Simulation summary

Experiment gives Gd2O3 (Ia-3) a density of 7.407 g/cm³ (291 K, pycnometry). According to GGA-PBEsol, hexagonal gadolinium oxide has a ρ_calc of 8.675 g/cm³, a mean nearest-neighbour distance of 2.299 angstrom, a cell length a of 3.705 angstrom, a c of 5.835 angstrom and an avg. NN distance at the Gd site (7 neighbors) of 2.393 angstrom.
At the r2SCAN+D3(BJ) level, trigonal ordered HfSSe0.5Te0.5 [P3m1] shows a ρ_calc of 7.005 g/cm³, a mean nearest-neighbour distance of 2.629 angstrom, a cell length a of 3.632 angstrom, a c of 13.02 angstrom and an avg. NN distance at the Hf site (6 neighbors) of 2.671 angstrom.
When CaSnO3 (perovskite type, Pnma) is measured, the density is 5.572 g/cm³ (X-ray cell volume). According to DFT-LDA, tetragonal CaSnO3 (calcium stannate) [P4mm] has a ρ_calc of 5.319 g/cm³, a mean nearest-neighbour distance of 2.076 angstrom, a cell length a of 3.969 angstrom, a c of 4.098 angstrom and a minimum nearest-neighbour distance for Sn of 1.977 angstrom.
At the r²SCAN level, A15 Cr3Ir (+1.6% uniaxial strain along [110]) shows a ρ_calc of 11.79 g/cm³, a mean nearest-neighbour distance of 2.361 angstrom, a smallest first-neighbour distance of chromium of 2.291 angstrom, a d_max from Cr to its first coordination shell of 2.864 angstrom and a strain averaged over the two transverse directions of -0.556 %.